21R-SiC (space group No. 160), +1% isotropic strain within the (0001) plane by GFN1-xTB (tight binding) → computed band gap 2.2 eV [lab value: unstrained SiC (21R, R3m): band gap 2.86 eV (4.2 K, indirect, exciton gap (exciton binding energy not added))]
monoclinic Al<sub>6</sub>CuNi<sub>3</sub>Co<sub>2</sub> (space group No. 8), uniaxial strain ε = -4.5% along [001] by GGA-PBE → computed band gap 0.0 eV
NaGaTe2, 2D slab by PW91 → computed band gap 0.0 eV
rhombohedral Nb<sub>5</sub>ZrN<sub>6</sub> (space group No. 155), at 3 GPa by GGA-PBEsol → computed band gap 0.0 eV
hexagonal GeSe (space group No. 186) by r²SCAN → computed band gap 0.9 eV [lab value: GeSe (orthorhombic): band gap 1.2 eV (approximate value)]
rhombohedral AlSb (space group No. 166), at 4 GPa by GGA-PBEsol → computed band gap 0.0 eV [lab value: AlSb (zincblende, F-43m) at ambient pressure: band gap 1.62 eV]
orthorhombic Sr<sub>2</sub>SbNbO<sub>6</sub> (space group No. 25) by HSE → computed band gap 1.2 eV
rhombohedral MoHfLi<sub>2</sub>O<sub>6</sub> (space group No. 146), uniaxial strain ε = -1% along [0001] by GGA-PBE → computed band gap 2.5 eV
Si3Ge2Sn (space group Imm2), -1.2% biaxial strain in the (001) plane by LAK → computed band gap 0.6 eV
rhombohedral Hf<sub>3</sub>Si<sub>3</sub>N<sub>8</sub> (space group No. 166) by HSE → computed band gap 2.5 eV
rhombohedral Si<sub>5</sub>P<sub>6</sub>O<sub>25</sub> (space group No. 148), +1.2% isotropic strain within the (0001) plane by GGA-PBE → computed band gap 5.5 eV
trigonal ordered In<sub>0.5</sub>Sc<sub>0.5</sub>N (space group No. 156) by HSE → computed band gap 1.7 eV
MoSeTe (space group R3m), +2% biaxial strain in the (0001) plane, other dimensions held by GW (G₀W₀@PBE) → computed band gap 0.8 eV
S (space group P3221), +1.5% uniaxial strain along [1-100] by GGA-PBE → computed band gap 1.7 eV [lab value: unstrained S (Fddd): band gap 2.65 eV (direct)]
rock-salt CdS (space group Fm-3m) by GGA-PBEsol (remark: doubtful: the gap is so narrow that the bands may be crossed or inverted) → computed band gap 0.1 eV [lab value: CdS (phase not stated): band gap 2.4 eV (bulk macrocrystals)]
orthorhombic MoIrO<sub>5</sub> (space group No. 51), +2.4% shear deformation between [001] and [010] by optB88-vdW → computed band gap 0.0 eV
tetragonal Al<sub>2</sub>Sc<sub>4</sub>LaN<sub>7</sub> (space group No. 107) by MS2 → computed band gap 0.0 eV
Ag2CuSn (space group Pmm2), +1.6% biaxial strain in the (001) plane by GGA-PBE → computed band gap 0.0 eV
ReO3-type WO<sub>3</sub>, uniaxial strain ε = +1% along [001] by GLLB-SC → computed band gap 2.1 eV [lab value: unstrained WO3 (phase not stated): band gap 2.6 eV (direct)]
orthorhombic TiHfGe<sub>2</sub>Si<sub>2</sub> (space group No. 22), -0.8% isotropic strain within the (010) plane by GGA-PBE → computed band gap 0.0 eV
orthorhombic SiSe<sub>2</sub> (space group No. 72), +1.5% isotropic strain within the (001) plane by HSE06@PBE → computed band gap 2.7 eV [lab value: unstrained SiSe2 (phase not stated): band gap 2.4 eV]
tetragonal ordered Hf<sub>0.5</sub>Ti<sub>0.5</sub>O<sub>2</sub> (space group No. 119), uniaxial strain ε = +2% along [001] by GGA-PBEsol → computed band gap 2.3 eV [lab value: Hf0.5Ti0.5O2 (orthorhombic, Pbcn): optical gap 3.42 eV (film, annealed, indirect allowed transition, XPS Hf:Ti 0.38:0.62, optical absorption)]
hexagonal ReZrS<sub>2</sub>Te<sub>2</sub> (space group No. 187), at 0.5 GPa by rev-vdW-DF2 → computed band gap 0.0 eV
TiBr<sub>2</sub>, two-dimensional structure, uniaxial strain of +2.4% parallel to the shortest primitive vector by GGA-PBEsol → computed band gap 0.2 eV
tetragonal Ti<sub>2</sub>SrBaO<sub>6</sub> (space group No. 123), -1.5% biaxial (110) strain at constant perpendicular cell length by r²SCAN → computed band gap 2.2 eV [lab value: Ba0.5Sr0.5TiO3 (alloy, Pm-3m): optical gap 3.2 eV (film, spin-coated at 8000 rpm on Si(100), annealed 850 C, reflectance Tauc plot)]
cubic ordered CuI<sub>0.25</sub>Cl<sub>0.75</sub> (space group No. 215) by PBE0 (remark: doubtful: the pseudopotential, basis or grid may have caused an error) → computed band gap 2.2 eV
rhombohedral Mg<sub>2</sub>AsI (space group No. 160), +3% isotropic strain within the (0001) plane by r2SCAN+D3(BJ) → computed band gap 1.2 eV
trigonal CdMgSSe (space group No. 156), +1.2% isotropic strain within the (10-10) plane by HSE06@PBE → computed band gap 2.1 eV
MoSi2-type CuHf<sub>2</sub> (space group No. 139), -1.6% isotropic strain within the (001) plane by LDA+SOC → computed band gap 0.0 eV
monoclinic ordered PtGe<sub>0.25</sub>Si<sub>0.75</sub> (space group No. 6), +1% isotropic strain within the (001) plane by AM05 → computed band gap 0.0 eV
tetragonal TaAlCa<sub>2</sub>O<sub>6</sub> (space group No. 87), uniaxial strain ε = -1% along [100] by HSE06@PBE → computed band gap 6.0 eV
Hg4ZnS5 (space group R3m) by RPBE → computed band gap 0.0 eV